DFT results

bare Mo(110) surface, reaction AlMe3 → AlMe2* + Me* (AlMe3 = trimethylaluminium), 1.12 nm² surface unit cell, gas-phase pressure of 10 Pa by transition-state theory on r2SCAN+rVV10 (remark: this method missed its lab check on sticking probabilities; a lower path may exist; a lower, reacted state exists) → log10 of the net rate per site in s⁻¹, ignoring competing reactions (150 °C) 4.5, log10 of the net rate per site in s⁻¹, ignoring competing reactions (250 °C) 4.4, log10 of the net rate per site in s⁻¹, ignoring competing reactions (350 °C) 4.4, log10 of the net rate per site in s⁻¹, ignoring competing reactions (450 °C) 4.1
vacancy-compensated Sc-doped Pca2₁ ZrO2, Sc on 6.25% of cation sites and vacancies on 1.56% of O sites, (111) film, -1% biaxial strain, Zr30Sc2O63 SQS cell, homogeneous polarization switching via Pbcm with O crossing the cation planes by HSE06 on r2SCAN+rVV10 geometries (remark: not checked against measurements) → switching barrier 158.2 meV per formula unit
the gas-phase reaction Hf(NMe2)3(OtBu) → Hf(NMe2)3(OH) + Me2C=CH2 by ωB97M-V//PBE0-D3(BJ) (remark: not checked against measurements) → activation enthalpy at 298 K (one step) 256.7 kJ/mol, Gibbs energy of activation at 298 K and 1 bar (one step) 257 kJ/mol, Gibbs energy of activation at 500 K and 1 bar (one step) 256 kJ/mol, Gibbs energy of activation at 700 K and 1 bar (one step) 255 kJ/mol
amorphous InGaZnO4, O atom (bonded to 1 Ga and 2 Zn at 1.83 to 1.93 Å), defect-free, quenched sample 4 by r2SCAN (remark: such values missed their lab check; a learned potential made the glass) → quadrupole coupling C_Q of ¹⁷O 5.15 MHz, field-gradient asymmetry η 0.40